Computed values

[HSE06] Ga3AlPAs3 in Pmm2, No. 25, substitutional tin on the gallium site (SnGa) (next to 3 As and 1 P), 1-in-12 replacement: calculated largest Eg near the Fermi energy = 1.423 eV, calculated HOMO-LUMO energy gap ΔEHL = 0.000 eV